Calculated properties

crystal  symmetry  functional  calculated minimum vertical gap between the valence and conduction bands [eV]  calculated electronic band gap Eg with SOC included [eV]
CaCuSeF  P4/nmm  HSE  2.52  2.47